Relaxed structures from a DFT study of these cases:
- a Se vacancy with added NH near the interface of amorphous HfO2 on monolayer WSe2
- a Se vacancy near the interface of amorphous HfO2 on monolayer WSe2

They can include metastable forms and reference structures, such as a clean host or a free molecule. Learned potentials proposed many of the starting structures, and made any amorphous part.

A periodic cell (H9Hf50NO104Se31W16), relaxed in HSE06+D3(BJ):
211
Lattice="13.1978 0 0 0 11.4296 0 0 0 20.1295" pbc="T T T"
Se 5.293 0.685 1.339
Se 8.629 0.637 1.54
Se 6.944 3.503 1.523
Se 8.618 6.381 1.541
Se 6.99 9.265 1.546
Se 1.984 0.632 1.602
Se 11.921 0.646 1.599
Se 0.359 3.5 1.597
Se 3.638 3.475 1.598
Se 10.3 3.493 1.562
Se 11.941 6.339 1.612
Se 2 6.358 1.621
Se 5.263 6.366 1.552
Se 0.353 9.211 1.6
Se 10.295 9.229 1.58
Se 3.611 9.275 1.602
W 6.846 11.222 3.138
W 5.317 2.428 3.159
W 8.613 2.553 3.172
W 3.66 5.4 3.23
W 6.947 5.421 3.167
W 10.257 5.399 3.212
W 5.311 8.3 3.168
W 8.624 8.289 3.198
W 11.91 8.253 3.249
W 10.258 11.121 3.234
W 3.779 11.226 3.182
W 1.996 2.534 3.251
W 11.909 2.547 3.253
W 0.362 5.39 3.27
W 1.995 8.276 3.252
W 0.354 11.104 3.265
N 5.328 0.671 4.139
Se 8.523 0.657 4.835
Se 6.944 3.471 4.795
Se 5.323 6.396 4.806
Se 8.584 6.365 4.832
Se 3.708 9.306 4.826
Se 6.935 9.31 4.812
Se 2.084 0.623 4.886
Se 11.893 0.643 4.91
Se 3.705 3.438 4.856
Se 0.357 3.489 4.917
Se 10.222 3.5 4.868
Se 11.885 6.342 4.903
Se 2.018 6.357 4.893
Se 0.352 9.205 4.915
Se 10.244 9.219 4.887
H 3.001 5.7 6.937
H 5.895 6.563 7.014
H 3.042 9.397 6.994
O 5.45 3.372 7.318
H 8.467 7.078 7.284
H 0.334 0.28 7.541
O 3.522 5.96 7.706
O 0.959 2.069 7.799
O 0.086 10.801 7.753
O 11.011 2.5 7.87
O 6.152 6.256 7.895
O 8.379 7.724 7.996
O 2.938 9.357 7.957
Hf 5.982 1.697 8.165
O 4.056 0.901 8.291
O 7.982 1.305 8.498
O 13.133 5.043 8.496
O 1.038 7.703 8.506
Hf 12.719 3.168 8.635
Hf 5.017 4.665 8.748
O 11.891 8.632 8.898
O 10.661 6.377 9.007
Hf 2.417 1.842 9.074
Hf 2.975 7.421 9.072
O 6.027 11.127 9.066
Hf 0.548 9.633 9.204
O 3.242 3.696 9.292
Hf 9.977 8.241 9.317
O 4.995 8.483 9.272
Hf 4.118 10.427 9.344
Hf 9.941 1.992 9.373
Hf 12.716 6.699 9.51
Hf 6.819 7.462 9.469
O 8.798 3.721 9.639
O 2.092 11.303 9.693
O 5.849 2.87 9.757
O 9.894 11.197 9.773
O 8.1 9.175 9.872
Hf 7.846 11.205 9.94
O 6.46 5.476 10.194
O 4.039 6.024 10.2
O 11.716 1.364 10.349
O 0.871 2.913 10.266
O 11.352 3.689 10.351
O 2.401 8.975 10.384
Hf 9.94 5.184 10.595
O 1.62 6.285 10.57
O 8.798 7.016 10.734
Hf 2.307 4.44 11.003
O 13.097 10.686 10.952
O 8.418 1.436 11.126
Hf 7.345 3.29 11.074
O 13.154 8.132 11.088
O 3.07 1.717 11.152
O 10.48 8.976 11.222
O 11.598 6.146 11.343
O 4.302 10.691 11.38
Hf 11.173 11.111 11.43
O 6.363 7.828 11.564
O 7.106 10.474 11.743
Hf 12.613 2.709 11.844
Hf 1.754 11.303 11.766
Hf 5.218 6.042 11.897
Hf 1.739 7.863 12.042
O 8.87 4.36 12.128
Hf 8.454 8.722 12.101
O 6.325 1.878 12.321
O 0.853 4.289 12.396
O 3.747 4.648 12.368
Hf 4.44 1.241 12.49
O 6.343 4.432 12.534
O 3.795 7.803 12.454
Hf 11.715 7.694 12.632
Hf 5.282 9.324 12.649
O 0.768 1.352 12.725
O 11.285 1.265 12.793
O 9.389 10.662 12.921
O 1.446 9.651 13.003
Hf 7.674 0.504 13.179
O 2.969 0.218 13.408
O 11.803 3.738 13.403
O 0.489 7.141 13.484
O 9.78 8.071 13.529
O 11.937 9.604 13.538
O 5.609 11.268 13.645
O 7.123 8.874 13.718
O 8.56 2.262 13.801
O 3.76 2.514 13.982
Hf 7.869 4.246 13.954
O 5.228 6.312 14.033
O 8.015 6.238 14.131
O 11.487 6.251 14.145
Hf 0.061 5.105 14.193
Hf 10.536 2.415 14.293
Hf 1.943 1.646 14.504
Hf 4.314 4.395 14.463
O 2.679 5.594 14.609
O 4.748 8.995 14.653
Hf 0.456 9.634 14.822
Hf 10.29 10.027 14.826
O 0.73 3.209 14.891
O 6.266 3.914 15.104
O 9.617 4.254 15.144
Hf 6.636 7.514 15.145
O 7.693 11.316 15.14
Hf 9.792 6.489 15.198
O 10.2 0.656 15.309
Hf 3.429 7.308 15.268
O 1.32 11.33 15.415
Hf 5.623 10.72 15.604
O 1.853 8.529 15.726
O 12.054 10.38 15.879
O 10.242 8.329 15.97
O 11.507 2.58 16.12
O 13.092 5.215 16.228
O 5.139 7.028 16.385
O 2.327 2.1 16.498
O 4.24 3.989 16.542
O 7.973 6.842 16.471
O 6.636 9.295 16.603
O 6.082 1.107 16.67
O 4.009 11.073 16.826
O 8.142 2.809 16.88
Hf 0.22 3.24 16.942
Hf 8.341 0.729 16.953
Hf 11.428 0.527 17.133
Hf 6.217 3.394 17.093
O 10.197 5.779 17.108
O 2.884 6.646 17.079
O 9.711 10.545 17.095
O 12.698 7.948 17.173
Hf 10.083 3.682 17.304
Hf 1.971 0.165 17.432
O 0.107 1.179 17.577
Hf 1.557 7.988 17.866
Hf 10.808 8.792 17.89
O 9.984 1.622 17.993
O 6.451 5.135 18.043
Hf 3.222 3.131 18.115
Hf 12.319 6.071 18.102
O 11.875 4.019 18.225
Hf 4.698 6.489 18.242
O 1.379 9.953 18.285
O 1.415 3.754 18.396
Hf 8.167 6.412 18.367
Hf 5.097 0.506 18.459
O 7.344 11.415 18.531
O 8.817 8.368 18.611
Hf 7.026 9.387 18.595
O 5.23 2.59 18.654
O 11.795 10.466 18.651
O 3.127 1.139 18.796
H 12.745 10.344 18.831
O 8.98 4.533 18.942
O 6.425 7.455 18.919
O 3.547 8.071 18.929
O 0.801 6.576 18.986
O 3.599 4.992 19.138
O 11.065 7.243 19.079
O 5.221 10.072 19.131
H 4.022 8.897 19.18
H 2.685 5.302 19.278
H 8.489 3.976 19.555

A periodic cell (H9Hf50NO104Se31W16, charge +1, net moment 1 μB), relaxed in HSE06+D3(BJ):
211
Lattice="13.1978 0 0 0 11.4296 0 0 0 20.1295" pbc="T T T"
Se 5.298 0.681 1.343
Se 8.633 0.643 1.541
Se 6.954 3.502 1.527
Se 8.626 6.38 1.549
Se 1.98 0.639 1.603
Se 11.918 0.653 1.598
Se 0.352 3.505 1.591
Se 3.631 3.474 1.597
Se 10.305 3.501 1.559
Se 5.267 6.348 1.554
Se 11.939 6.349 1.608
Se 1.996 6.352 1.615
Se 0.355 9.217 1.6
Se 6.988 9.246 1.55
Se 10.289 9.232 1.583
Se 3.617 9.257 1.601
W 6.858 11.209 3.137
W 5.317 2.439 3.161
W 8.623 2.558 3.175
W 3.651 5.388 3.229
W 6.956 5.412 3.17
W 10.264 5.402 3.215
W 2.001 8.265 3.247
W 5.313 8.281 3.169
W 8.62 8.286 3.204
W 11.911 8.261 3.249
W 10.255 11.131 3.235
W 3.772 11.217 3.184
W 1.988 2.54 3.25
W 11.908 2.553 3.253
W 0.356 5.395 3.266
W 0.353 11.116 3.264
N 5.321 0.666 4.088
Se 8.532 0.666 4.834
Se 6.956 3.473 4.795
Se 5.32 6.375 4.808
Se 8.591 6.361 4.835
Se 3.707 9.282 4.818
Se 6.932 9.293 4.813
Se 2.07 0.632 4.883
Se 11.892 0.65 4.91
Se 3.692 3.436 4.856
Se 0.351 3.497 4.917
Se 10.231 3.506 4.874
Se 2.011 6.352 4.891
Se 11.888 6.351 4.906
Se 0.359 9.21 4.912
Se 10.244 9.225 4.888
H 2.924 5.636 7.018
H 5.859 6.589 7.029
H 3.011 9.408 6.996
O 5.46 3.372 7.313
H 8.476 7.044 7.312
H 0.341 0.282 7.561
O 3.527 5.966 7.692
O 0.097 10.793 7.735
O 0.956 2.07 7.791
O 11.011 2.497 7.865
O 6.142 6.266 7.893
O 8.382 7.717 7.995
O 2.931 9.361 7.958
Hf 5.978 1.704 8.19
O 4.052 0.903 8.282
O 7.979 1.308 8.495
O 13.132 5.043 8.48
O 1.041 7.7 8.502
Hf 12.717 3.169 8.639
Hf 5.018 4.669 8.749
O 11.895 8.629 8.892
O 10.662 6.376 9.004
Hf 2.415 1.846 9.073
Hf 2.978 7.422 9.079
O 6.024 11.132 9.07
Hf 0.549 9.631 9.202
O 3.238 3.703 9.276
Hf 9.98 8.24 9.32
O 4.989 8.485 9.267
Hf 4.115 10.431 9.345
Hf 9.944 1.994 9.376
Hf 12.718 6.697 9.507
Hf 6.82 7.466 9.473
O 8.799 3.724 9.638
O 2.091 11.308 9.691
O 5.839 2.882 9.767
O 9.897 11.201 9.771
O 8.102 9.176 9.865
Hf 7.849 11.206 9.938
O 6.466 5.48 10.189
O 4.045 6.021 10.198
O 11.719 1.368 10.35
O 0.872 2.916 10.263
O 11.354 3.692 10.347
O 2.401 8.977 10.381
Hf 9.941 5.186 10.596
O 1.625 6.283 10.566
O 8.801 7.018 10.736
O 13.099 10.686 10.947
Hf 2.31 4.436 11.004
O 8.42 1.439 11.122
O 3.072 1.729 11.147
Hf 7.351 3.295 11.076
O 13.157 8.131 11.084
O 10.483 8.979 11.222
O 11.601 6.147 11.341
O 4.297 10.697 11.377
Hf 11.176 11.113 11.43
O 6.363 7.831 11.559
O 7.109 10.475 11.738
Hf 12.615 2.711 11.846
Hf 1.756 11.304 11.765
Hf 5.221 6.042 11.895
Hf 1.739 7.863 12.041
O 8.876 4.357 12.129
Hf 8.457 8.726 12.102
O 6.328 1.883 12.321
O 0.856 4.291 12.396
O 3.752 4.647 12.367
O 3.796 7.803 12.446
Hf 4.441 1.251 12.487
O 6.351 4.438 12.532
Hf 11.717 7.695 12.631
Hf 5.279 9.328 12.64
O 0.77 1.354 12.724
O 11.288 1.266 12.795
O 9.391 10.663 12.919
O 1.45 9.653 13.001
Hf 7.676 0.507 13.174
O 2.971 0.223 13.405
O 11.807 3.739 13.407
O 0.489 7.148 13.486
O 9.782 8.075 13.532
O 11.939 9.608 13.535
O 5.61 11.271 13.634
O 7.121 8.878 13.713
O 8.564 2.262 13.805
O 3.76 2.517 13.984
Hf 7.872 4.246 13.954
O 5.226 6.313 14.029
O 8.019 6.238 14.125
O 11.489 6.252 14.144
Hf 0.064 5.107 14.195
Hf 10.54 2.415 14.294
Hf 1.943 1.647 14.502
Hf 4.31 4.399 14.462
O 2.676 5.6 14.608
O 4.744 8.998 14.643
Hf 0.457 9.635 14.817
Hf 10.293 10.025 14.823
O 0.733 3.213 14.896
O 6.264 3.917 15.102
Hf 6.632 7.511 15.129
O 7.69 11.316 15.135
O 9.621 4.256 15.15
Hf 9.794 6.491 15.194
O 10.196 0.655 15.316
Hf 3.425 7.314 15.265
O 1.321 11.331 15.416
Hf 5.622 10.723 15.587
O 1.852 8.534 15.732
O 12.055 10.378 15.881
O 10.245 8.329 15.971
O 11.509 2.578 16.125
O 13.089 5.216 16.233
O 5.137 7.034 16.379
O 2.329 2.097 16.501
O 4.239 3.996 16.545
O 7.968 6.849 16.46
O 6.632 9.294 16.588
O 6.08 1.112 16.659
O 4.013 11.068 16.824
Hf 8.345 0.73 16.944
O 8.143 2.811 16.884
Hf 0.219 3.241 16.945
Hf 11.428 0.525 17.134
Hf 6.215 3.387 17.085
O 10.181 5.788 17.122
O 2.884 6.648 17.081
O 9.71 10.543 17.104
O 12.701 7.947 17.179
Hf 10.084 3.681 17.303
Hf 1.968 0.163 17.43
O 0.108 1.177 17.583
Hf 1.557 7.988 17.868
Hf 10.81 8.792 17.889
O 9.985 1.623 17.997
O 6.454 5.129 18.041
Hf 3.222 3.125 18.109
Hf 12.32 6.074 18.104
O 11.873 4.023 18.231
Hf 4.699 6.48 18.229
Hf 8.17 6.405 18.346
O 1.382 9.952 18.3
Hf 5.096 0.498 18.439
O 1.417 3.747 18.405
O 7.341 11.411 18.52
O 8.816 8.361 18.619
Hf 7.028 9.379 18.561
O 5.23 2.58 18.655
O 11.8 10.463 18.657
O 3.128 1.131 18.799
H 12.755 10.336 18.814
O 6.423 7.451 18.917
O 3.554 8.06 18.947
O 8.978 4.53 18.951
O 0.803 6.575 18.996
O 3.596 4.989 19.144
O 11.075 7.25 19.093
O 5.231 10.072 19.145
H 2.677 5.298 19.249
H 4.039 8.889 19.17
H 8.45 3.96 19.518
